Simulation summary

Task: estimate the r2SCAN+SOC result for Hf_Sc in ScNi2Ag (space group P4/mmm, tetragonal) (on 1 of 8 sublattice sites).
Answer: electronic density of states near the Fermi level (within about 0.4 eV) 0.490 states/eV per atom

Task: estimate the LAK result for W2Mo2NbCrC6 (space group Cm).
Answer: electronic density of states near the Fermi level (within about 0.4 eV) 0.326 states/eV per atom

Task: estimate the optPBE-vdW result for Sr2HfBiO6 (space group C2/m, monoclinic) (remark: doubtful: the average over energy may be far from the value at the Fermi level itself, and can even change the other way).
Answer: electronic density of states near the Fermi level (within about 0.4 eV) 0.210 states/eV per atom

Task: estimate the r2SCAN+D3(BJ) result for a neutral Cu interstitial in CuInTe2 (space group R3m) (28-atom cell).
Answer: electronic density of states near the Fermi level (within about 0.4 eV) 0.185 states/eV per atom

Task: estimate the HSE06 result for Mn_Fe in Hf2Fe2Zn (space group P4/mbm, tetragonal) (on 1 of 12 sublattice sites).
Answer: electronic density of states near the Fermi level (within about 0.4 eV) 0.521 states/eV per atom, spin polarisation near the Fermi level 9.24 %, total spin magnetic moment of the cell 21.1 μ_B and largest atomic spin magnetic moment 2.914 μ_B

Task: estimate the PBEsol result for Zr substituting for Hf in Hf2Ta2AlC3 (space group P63/mmc) (6.25% Zr).
Answer: electronic density of states near the Fermi level (within about 0.4 eV) 0.255 states/eV per atom

Task: estimate the TM result for CuMn2Sn2 (space group Pmma, orthorhombic).
Answer: electronic density of states near the Fermi level (within about 0.4 eV) 0.611 states/eV per atom, spin polarisation near the Fermi level -23.12 % and largest atomic spin magnetic moment 3.085 μ_B

Task: estimate the vdW-DF-C09 result for a neutral Zr-on-Au antisite (next to 5 Au, 1 Sc and 4 Zr) in ScZr2Au6 (space group C2/m) (27-atom cell).
Answer: electronic density of states near the Fermi level (within about 0.4 eV) 0.575 states/eV per atom

Task: estimate the rVV10 result for NbW2MoS8 (space group Imm2, orthorhombic).
Answer: electronic density of states near the Fermi level (within about 0.4 eV) 0.309 states/eV per atom

Q: What does r2SCAN give for a neutral As-on-Ni antisite in NiZnAs (space group F-43m) (24-atom cell)?
A: The electronic density of states near the Fermi level (within about 0.4 eV) is 0.330 states/eV per atom.

Q: What does HSEsol give for BaRh2Sb (space group R-3m, rhombohedral)?
A: The electronic density of states near the Fermi level (within about 0.4 eV) is 0.304 states/eV per atom.

Q: What does r2SCAN+rVV10 give for Ta4Nb4Pb (space group Imm2, orthorhombic) (remark: doubtful: the cells may differ in a second way, such as a distortion that only some of them made, so their differences needn't come from the stated change)?
A: The electronic density of states near the Fermi level (within about 0.4 eV) is 0.862 states/eV per atom and the excess enthalpy over a mechanical mixture of I4/mmm Nb8Pb and I4/mmm Ta8Pb is -5.945 meV/atom.